According to GGA-PBEsol, Nb3MoRu2 in Cmmm has a bulk modulus B of 250 GPa. According to LDA, Al2BiSbO8 in Cmmm has a bulk modulus B of 213 GPa. At the SevenNet-l3i5 (machine-learned potential) level, CuNiGe4 in R-3m shows a bulk modulus B of 87 GPa. At the PET-OMat-S (machine-learned potential) level, Na2LiSbS4 in P-42m shows a bulk modulus B of 8 GPa. According to PET-MAD-S 1.6 (machine-learned potential), Sc6PdAuIn4 in I4/mmm has a bulk modulus B of 68 GPa. At the PET-OMAD-S (machine-learned potential) level, CuAl3Sb2Te2 in P-4m2 shows a bulk modulus B of 54 GPa. At the GGA-PBEsol level, ScFe2In in Fm-3m shows a bulk modulus B of 5 GPa. According to GGA-PBEsol, RhNiP in F-43m has a bulk modulus B of 230 GPa. At the HSE06 level, HfPtGe2 in P4/nmm shows a bulk modulus B of 136 GPa. At the GGA-PBEsol level, ordered Ba0.5Sr0.5CdSi0.75Ge0.25 in I4mm shows a bulk modulus B of 43 GPa. At the GGA-PBEsol level, LiLaRhSb in F-43m shows a bulk modulus B of 97 GPa. According to HSE06, Ti3TaGa2N2 in P3m1 has a bulk modulus B of 190 GPa. According to r2SCAN+D3(BJ), Al2Ge4O11 in P-1 has a bulk modulus B of 52 GPa. At the PET-OMat-S (machine-learned potential) level, CuAu2In4 in R-3m shows a bulk modulus B of 64 GPa. According to GGA-PBEsol, LaAuSn in F-43m has a bulk modulus B of 79 GPa. According to SevenNet-0 (machine-learned potential), HfPdAl2 in P4/mmm has a bulk modulus B of 132 GPa. At the PET-OMAD-S (machine-learned potential) level, IrCuMg4 in P4/mmm shows a bulk modulus B of 63 GPa. According to PBEsol0, CdAlAsO in Pca21 has a bulk modulus B of 84 GPa. According to GGA-PBEsol, scandium aluminate (ScAlO3) in R-3 has a bulk modulus B of 209 GPa. Measurements on ScAlO3 (orthorhombic perovskite, Pnma) find a bulk modulus of 218 GPa (298 K). According to HSE06, ordered ZrTa0.5Nb0.5Ge in P-4m2 has a bulk modulus B of 163 GPa. According to GGA-PBEsol, InAl2GaBAs5 in Cm has a bulk modulus B of 74 GPa. According to GGA-PBEsol, ordered Fe2Al0.5Ga0.5B2 in C2/m (remark: doubtful: it relaxed to a cell whose proportions differ from the given one's by over 8%) has a bulk modulus B of 220 GPa. At the MACE-MPA-0 (machine-learned potential) level, TiIr3 in P6_3/mmc shows a bulk modulus B of 308 GPa. At the GGA-PBEsol level, TiNb2Si2 in P4/mbm shows a bulk modulus B of 193 GPa. At the PET-OMAD-S (machine-learned potential) level, ZrMo2N3 in P-6m2 shows a bulk modulus B of 292 GPa. At the GGA-PBEsol level, CaMgAu2Al in I-4m2 shows a bulk modulus B of 74 GPa. At the PET-OMat-S (machine-learned potential) level, AgIn5S4Se4 in P-42m shows a bulk modulus B of 26 GPa. According to EAM (force field), Ti2CuAg3 in P-6m2 has a bulk modulus B of 116 GPa. At the SevenNet-l3i5 (machine-learned potential) level, Ca2MnAg3Ge4 in C222 shows a bulk modulus B of 61 GPa. At the GGA-PBEsol level, K2LiYI6 in R3 shows a bulk modulus B of 15 GPa. According to HSE12s, CrMo3Ru2 in R-3m has a bulk modulus B of 283 GPa. According to HSE06, ScAgIn in Amm2 has a bulk modulus B of 78 GPa.